When CuAu-ordered GaAlN2 (P-4m2) is calculated with PBEsol on HSE06 bands + spin-orbit coupling, the c-axis electron mobility at room temperature is 916.4 cm²/Vs, the out-of-plane electron mobility at room temperature under in-plane strain is 916.4 cm²/Vs, the hole mobility μ_h at room temperature (averaged over directions) is 62.80 cm²/Vs, the μ_h in the basal plane at room temperature is 66.64 cm²/Vs, the c-axis hole mobility at room temperature is 55.12 cm²/Vs and the hole mobility at room temperature averaged over directions in the strained plane is 66.64 cm²/Vs. In experiments on Al0.5Ga0.5N (alloy, P63mc), the electron mobility is 74 cm²/(V s) (film, 4.4e+18 carriers per cm³, n-type, Si-In co-doped). In experiments on Al0.5Ga0.5N (alloy, wurtzite, P63mc), the hole mobility is 2.7 cm²/(V s) (film, 2.2e+17 carriers per cm³, p-type, Mg-doped, on AlN/sapphire template).